Calculated properties

P4O6S (P21/c) by hybrid DFT (HSE06) -> computed direct band gap 4.77 eV, computed band gap with SOC 4.60 eV